{"compound": "(010) Zr8N2O surface", "space_group": "C2/m", "system": "7.6 Å film", "method": "HSE12s", "electronic DOS in a window of about ±0.2 eV centered on the Fermi energy [states/eV per atom]": 0.551}
{"compound": "Nb3N2", "space_group": "R-3c", "system": "(10-11) surface, 8.7 Å film", "method": "LDA (VWN)", "electronic DOS in a window of about ±0.2 eV centered on the Fermi energy [states/eV per atom]": 0.525}